DFT results

- Cl12 Cs3 Eu4 (space group Im-3): r2SCAN+rVV10 5p-projected electron count per Cs site in the occupied bands 6.0, Cs 5p-band center vs. E$_{F}$ (occupied states) -9.01 eV, 5d-projected electron count per Eu site in the occupied bands 1.3, 4f-projected electron count per Eu site in the occupied bands 6.7, Eu 4f-band center vs. E$_{F}$ (occupied states) -0.36 eV, 3p-projected electron count per Cl site in the occupied bands 5.5
- Ce1 Co2 Cs2 O6 (space group R-3m): r2SCAN+U 5p-projected electron count per Cs site in the occupied bands 5.9, Cs 5p-band center vs. VBM (occupied states) -6.89 eV, 5d-projected electron count per Ce site in the occupied bands 1.5, Ce 5d-band center vs. VBM (occupied states) -2.84 eV, 4f-projected electron count per Ce site in the occupied bands 0.9, Ce 4f-band center vs. VBM (occupied states) -1.39 eV
- Ga3 Ir2 Y2 (space group C2/m): DFT-r2SCAN 4p-projected electron count per Ga site in the occupied bands 2.2, Ga 4p-band center vs. E$_{F}$ (occupied states) -3.42 eV
- Ba1 Ca1 K2 Sb2 (space group Pmc2$_{1}$): r2SCAN+rVV10 5p-projected electron count per Sb site in the occupied bands 4.9, Sb 5p-band center vs. VBM (occupied states) -0.73 eV
- Mn1 Te8 Ti4 (space group C2/m): r2SCAN+rVV10 5p-projected electron count per Te site in the occupied bands 4.5, Te 5p-band center vs. E$_{F}$ (occupied states) -3.11 eV
- Al1 Cu1 Pd1 Pt1 (space group F-43m): DFT-r2SCAN 4d-projected electron count per Pd site in the occupied bands 9.4, Pd 4d-band center vs. E$_{F}$ (occupied states) -3.63 eV, 5d-projected electron count per Pt site in the occupied bands 9.1, Pt 5d-band center vs. E$_{F}$ (occupied states) -3.91 eV, 3d-projected electron count per Cu site in the occupied bands 9.8, Cu 3d-band center vs. E$_{F}$ (occupied states) -2.67 eV
- H1 O6 P1 Rb1 V1 (space group Pbca): DFT-r2SCAN 3p-projected electron count per P site in the occupied bands 1.1, P 3p-band center vs. VBM (occupied states) -4.85 eV, 2p-projected electron count per O site in the occupied bands 4.9, O 2p-band center vs. VBM (occupied states) -2.36 eV
- Ag2 Al7 Y3 (space group R-3m): DFT-r2SCAN 4d-projected electron count per Y site in the occupied bands 2.2, Y 4d-band center vs. E$_{F}$ (occupied states) -1.93 eV, 4d-projected electron count per Ag site in the occupied bands 9.7, Ag 4d-band center vs. E$_{F}$ (occupied states) -5.94 eV, 3p-projected electron count per Al site in the occupied bands 2.4, Al 3p-band center vs. E$_{F}$ (occupied states) -3.28 eV
- Ba1 Cu2 Ge1 S4 (space group I-42m): DFT-r2SCAN 4p-projected electron count per Ge site in the occupied bands 2.2, 3p-projected electron count per S site in the occupied bands 4.9, S 3p-band center vs. VBM (occupied states) -3.77 eV
- Al4 Ga2 Zn5 (space group C2/m): DFT-r2SCAN 3p-projected electron count per Al site in the occupied bands 2.4, Al 3p-band center vs. E$_{F}$ (occupied states) -3.98 eV
- Cr4 Sn1 Te8 (space group R-3m): r2SCAN+rVV10 3d-projected electron count per Cr site in the occupied bands 4.9, Cr 3d-band center vs. E$_{F}$ (occupied states) -1.92 eV, 5s-projected electron count per Sn site in the occupied bands 1.8, Sn 5s-band center vs. E$_{F}$ (occupied states) -6.40 eV, 5p-projected electron count per Sn site in the occupied bands 1.9, 5s-projected electron count per Te site in the occupied bands 1.8
- Ge5 La5 Si2 (space group C2/m): DFT-r2SCAN 5d-projected electron count per La site in the occupied bands 2.1, La 5d-band center vs. E$_{F}$ (occupied states) -2.24 eV, 4f-projected electron count per La site in the occupied bands 0.2, La 4f-band center vs. E$_{F}$ (occupied states) -1.47 eV, 4s-projected electron count per Ge site in the occupied bands 1.4, Ge 4s-band center vs. E$_{F}$ (occupied states) -8.27 eV
- Cu3 Fe1 Pt4 (space group P4/mmm): DFT-r2SCAN 3d-projected electron count per Fe site in the occupied bands 6.4, Fe 3d-band center vs. E$_{F}$ (occupied states) -3.97 eV, 5d-projected electron count per Pt site in the occupied bands 9.1, Pt 5d-band center vs. E$_{F}$ (occupied states) -3.26 eV, 3d-projected electron count per Cu site in the occupied bands 9.7, Cu 3d-band center vs. E$_{F}$ (occupied states) -2.39 eV
- Ag2 Au1 F6 (space group C2/c): DFT-r2SCAN 4d-projected electron count per Ag site in the occupied bands 9.6, Ag 4d-band center vs. E$_{F}$ (occupied states) -1.93 eV, 5d-projected electron count per Au site in the occupied bands 8.6, Au 5d-band center vs. E$_{F}$ (occupied states) -3.83 eV, 2p-projected electron count per F site in the occupied bands 5.6, F 2p-band center vs. E$_{F}$ (occupied states) -3.90 eV
- InAl2N3 (space group Cc): DFT-r2SCAN 2p-projected electron count per N site in the occupied bands 4.4, N 2p-band center vs. VBM (occupied states) -2.23 eV
- Ag1 Au2 Ba1 Ga2 (space group P-3m1): DFT-r2SCAN 4s-projected electron count per Ga site in the occupied bands 1.5, Ga 4s-band center vs. E$_{F}$ (occupied states) -6.23 eV, 4p-projected electron count per Ga site in the occupied bands 2.6, Ga 4p-band center vs. E$_{F}$ (occupied states) -2.98 eV
- Cu1 F3 Na1 (space group P2$_{1}$/c): r2SCAN+U 3d-projected electron count per Cu site in the occupied bands 9.1, Cu 3d-band center vs. VBM (occupied states) -3.18 eV, 2p-projected electron count per F site in the occupied bands 5.8, F 2p-band center vs. VBM (occupied states) -3.24 eV
- Al2 As4 Ca3 (space group Pnnm): DFT-r2SCAN 3p-projected electron count per Al site in the occupied bands 1.9, 4s-projected electron count per As site in the occupied bands 1.6, As 4s-band center vs. VBM (occupied states) -10.40 eV, 4p-projected electron count per As site in the occupied bands 4.5, As 4p-band center vs. VBM (occupied states) -2.13 eV
- Ag2 In1 Rh1 Sc4 (space group R-3m): DFT-r2SCAN 5s-projected electron count per In site in the occupied bands 1.3, In 5s-band center vs. E$_{F}$ (occupied states) -6.03 eV, 5p-projected electron count per In site in the occupied bands 2.9, In 5p-band center vs. E$_{F}$ (occupied states) -2.33 eV
- Mo1 Ni3 Te4 (space group P-43m): DFT-r2SCAN 3d-projected electron count per Ni site in the occupied bands 8.9, Ni 3d-band center vs. E$_{F}$ (occupied states) -1.69 eV, 4d-projected electron count per Mo site in the occupied bands 5.5, Mo 4d-band center vs. E$_{F}$ (occupied states) -2.66 eV, 5s-projected electron count per Te site in the occupied bands 1.8, Te 5s-band center vs. E$_{F}$ (occupied states) -11.82 eV
- Co1 Ho1 Si1 (space group Pnma): DFT-r2SCAN 5d-projected electron count per Ho site in the occupied bands 2.4, Ho 5d-band center vs. E$_{F}$ (occupied states) -2.62 eV, 3d-projected electron count per Co site in the occupied bands 7.9, Co 3d-band center vs. E$_{F}$ (occupied states) -1.90 eV, 3p-projected electron count per Si site in the occupied bands 3.0, Si 3p-band center vs. E$_{F}$ (occupied states) -3.04 eV
- I1 La1 O2 Sr1 (space group Cmcm): r2SCAN+rVV10 5p-projected electron count per I site in the occupied bands 5.5, I 5p-band center vs. VBM (occupied states) -1.76 eV
- YBi7Ti6O24 (space group P1): DFT-r2SCAN 3d-projected electron count per Ti site in the occupied bands 2.0, Ti 3d-band center vs. VBM (occupied states) -3.34 eV, 2p-projected electron count per O site in the occupied bands 4.9, O 2p-band center vs. VBM (occupied states) -2.64 eV
- F6 In2 O2 (space group Fmmm): r2SCAN+rVV10 5s-projected electron count per In site in the occupied bands 0.4, In 5s-band center vs. VBM (occupied states) -6.57 eV, 5p-projected electron count per In site in the occupied bands 0.5, In 5p-band center vs. VBM (occupied states) -4.86 eV, 2p-projected electron count per O site in the occupied bands 3.7, O 2p-band center vs. VBM (occupied states) -4.49 eV
- Ba1 Co2 O4 (space group Pmmn): r2SCAN+U 5p-projected electron count per Ba site in the occupied bands 5.8, Ba 5p-band center vs. VBM (occupied states) -11.65 eV, 3d-projected electron count per Co site in the occupied bands 7.2, Co 3d-band center vs. VBM (occupied states) -1.97 eV, 2p-projected electron count per O site in the occupied bands 5.1, O 2p-band center vs. VBM (occupied states) -3.14 eV
- Cs1 Cu3 Na2 P2 (space group R-3m): DFT-r2SCAN 5p-projected electron count per Cs site in the occupied bands 6.0, Cs 5p-band center vs. VBM (occupied states) -9.50 eV, 3d-projected electron count per Cu site in the occupied bands 9.8, Cu 3d-band center vs. VBM (occupied states) -2.74 eV, 3p-projected electron count per P site in the occupied bands 4.5, P 3p-band center vs. VBM (occupied states) -2.52 eV
- HfCuZn2 (space group Cmcm): DFT-r2SCAN 5d-projected electron count per Hf site in the occupied bands 3.5, Hf 5d-band center vs. E$_{F}$ (occupied states) -2.18 eV, 3d-projected electron count per Cu site in the occupied bands 9.7, Cu 3d-band center vs. E$_{F}$ (occupied states) -3.40 eV, 3d-projected electron count per Zn site in the occupied bands 9.9, Zn 3d-band center vs. E$_{F}$ (occupied states) -7.44 eV
- Ga1 O1 Sc3 (space group Cmcm): DFT-r2SCAN 2p-projected electron count per O site in the occupied bands 5.0, O 2p-band center vs. E$_{F}$ (occupied states) -6.46 eV
- Al1 Sc2 Zn2 (space group Immm): DFT-r2SCAN 3d-projected electron count per Sc site in the occupied bands 1.9, Sc 3d-band center vs. E$_{F}$ (occupied states) -1.40 eV, 3d-projected electron count per Zn site in the occupied bands 9.9, Zn 3d-band center vs. E$_{F}$ (occupied states) -7.56 eV, 3p-projected electron count per Al site in the occupied bands 3.3, Al 3p-band center vs. E$_{F}$ (occupied states) -2.63 eV
- BaCrOsO6 (space group P312): DFT-r2SCAN 2p-projected electron count per O site in the occupied bands 4.9, O 2p-band center vs. VBM (occupied states) -4.05 eV
- Co1 S1 Se1 (space group P2$_{1}$3): DFT-r2SCAN 3d-projected electron count per Co site in the occupied bands 7.8, Co 3d-band center vs. E$_{F}$ (occupied states) -2.14 eV, 4p-projected electron count per Se site in the occupied bands 4.2, Se 4p-band center vs. E$_{F}$ (occupied states) -4.86 eV, 3p-projected electron count per S site in the occupied bands 4.4, S 3p-band center vs. E$_{F}$ (occupied states) -5.08 eV
- F4 Fe1 Sb1 (space group C2/m): r2SCAN+U 3d-projected electron count per Fe site in the occupied bands 6.1, Fe 3d-band center vs. VBM (occupied states) -4.42 eV, 5s-projected electron count per Sb site in the occupied bands 1.7, Sb 5s-band center vs. VBM (occupied states) -8.74 eV, 5p-projected electron count per Sb site in the occupied bands 1.8, Sb 5p-band center vs. VBM (occupied states) -4.59 eV